Co₂NiAl₃ (Cmmm)
functional: PET-OMat-S (machine-learned potential)
VRH shear modulus G: 67.89 GPa
Hill Young's modulus EH: 179.3 GPa
νH: 0.321
longitudinal wave velocity of the polycrystalline aggregate: 6.515 km/s
S-wave velocity of the polycrystalline material: 3.349 km/s
Debye temperature (elastic): 490.8 K

Cd₃Hg₃S₅Te (P3m1), neutral V_Cd defect (site 2 of 3), 36-atom cell, chemical potentials of the pure elements
functional: DFT (PBEsol)
formation energy: 3.48 eV

Hf₂Zr₃N₅ (I4/mmm)
functional: DFT (r2SCAN)
cell volume per atom: 11.9 Å3/atom

Ba3Hf2O7 (I4/mmm), V substituting for Hf, 1 in 4
functional: SCAN
remark: doubtful
net spin magnetisation per cell: 1 μB

Hf₃W₂Ti₃Si₈ (Pm), In_Si defect (site 8 of 8), 1-in-16 replacement
functional: hybrid DFT (HSE06)
remark: doubtful: the cells may differ in a second way, such as a distortion that only some of them made, so their differences needn't come from the stated change
density of states within about 0.4 eV of the Fermi energy: 0.352 states/eV per atom

BiAlO₃ (1 0 0) surface (Pnma), thickness t = 10.8 Å
functional: DFT (r2SCAN)
electron affinity χ: 2.98 eV

Ba₂Pd₆GaAs (R3̄m), neutral Gaᵢ defect, 30-atom host supercell
functional: DFT (r2SCAN)
remark: doubtful: the average over energy may be far from the value at the Fermi level itself, and can even change the other way
density of states within about 0.4 eV of the Fermi energy: 0.309 states/eV per atom

Sc2Zr2O7 (C2/m), (110) surface, 15.8 Å film
functional: hybrid DFT (HSE06)
remark: doubtful: the cells may differ in a second way, such as a distortion that only some of them made, so their differences needn't come from the stated change
theoretical energy band gap: 5.55 eV

Cd₃Zn₂Te₃Se₂ (Cm)
functional: HISS
hole conductivity effective mass (directional harmonic mean): 0.275 m_0
E_mix (ref. Cd₃Zn₂Se₅ and Cd₃Zn₂Te₅, both Cm): 16.68 meV/atom

TiAl3-type Pd3In (I4/mmm), Cu substituting for In, 1 in 8
functional: hybrid DFT (HSE06)
density of states within about 0.4 eV of the Fermi energy: 0.350 states/eV per atom

wurtz-stannite MgCu₂SiS₄, Ta_Cu defect, 1-in-8 replacement
functional: DFT (PBEsol)
net spin magnetisation per cell: 2 μB
largest atomic spin magnetic moment: 0.676 μB

Au6CuAl2 (Fmmm), (010) surface, 11.2 Å film
functional: hybrid DFT (HSE06)
density of states within about 0.2 eV of the Fermi energy: 0.246 states/eV per atom

La₂Ni₂Ga (1 1 0) surface (Cmmm), thickness t = 11.3 Å
functional: r2SCAN+SOC
density of states within about 0.2 eV of the Fermi energy: 0.691 states/eV per atom

LiAg₃Cl₄ (I4̄2m)
functional: hybrid DFT (HSE06)
formation enthalpy: -0.95 eV/atom

Mn₅Co (Cmmm)
functional: SevenNet-l3i5 (machine-learned potential)
formation enthalpy: -0.03 eV/atom

KNaLiRhH₆ (F4̄3m)
functional: hybrid DFT (HSE06)
B0: 37 GPa